GGA-PBEsol gives the point defect Ga_In⁰ (site 1 of 2) in Al₃GaIn₂N₆ [Cm] (36-atom supercell) a mean outward shift of the defect site's first shell of neighbours of -0.153 Å and a largest shift of a host atom of 0.159 Å. GGA-PBE predicts that the point defect Oᵢ⁰ in ordered Sc₀.₇₅Al₀.₂₅N [Pm-3m] (32-atom host supercell, chemical potentials taken from the elemental phases) (remark: doubtful: it includes the strain energy of another functional's geometry) has a formation energy of 1.56 eV. GGA-PBE predicts that the point defect Cd_Al (site 1 of 2) in ordered Ga₀.₂Al₀.₈Sb [Cm] (on 1 of 12 sublattice sites) (remark: doubtful: it includes the strain energy of another functional's geometry) has a substitution energy of 0.72 eV. GGA-PBE gives AlAs₁₂B₁₀In [Cm] (remark: doubtful: it includes the strain energy of another functional's geometry) an energy of mixing from AlB5As6 and InB5As6 in the Pm structure of 1.699 meV/atom. GGA-PBE predicts that the point defect W_Ti (next to 2 C and 4 N) in CN₄Ti₅ [I4/m] (on 1 of 15 sublattice sites) has a lattice constant a of 6.754 Å, a lattice constant c of 4.268 Å, a mean distance from the doped site to its 6 nearest neighbours of 2.151 Å and a change in volume per atom of 0.330 %. GGA-PBEsol predicts that the point defect V_Zn⁰ (site 4 of 6) in ordered Mg₀.₂₅Zn₀.₇₅O [P3m1] (48-atom supercell) has a mean outward shift of the defect site's first shell of neighbours of 0.238 Å and a largest shift of a host atom of 0.242 Å. GGA-PBEsol predicts that the rock-salt hafnium monocarbide(001) surface [Fm-3m] (20.9 Å slab) has a work function of 4.18 eV. When HfC (Fm-3m) is measured, the work function is 4 eV. r2SCAN+D3(BJ) gives a nanosheet of cadmium(II) chloride [R-3m] (2-layer-thick film) an ionization energy of 8.35 eV. MACE-MPA-0 (machine-learned potential) gives the ordered In₀.₅Ga₀.₅As(11-20) surface [P3m1] (4.2 Å slab) a surface energy of 0.40 J/m². r2SCAN+D3(BJ) predicts that HfZrSi2O8 [Pm] has a formation energy of -3.25 eV per atom. GGA-PBE gives the L10 AuCu(110) surface [P4/mmm] (6.2 Å slab) a work function of 4.88 eV. revTPSS gives the (11-20) surface of Cd2SSe [P3m1] (8.6 Å film) (remark: doubtful: it includes the strain energy of another functional's geometry) a surface energy of 0.26 J/m².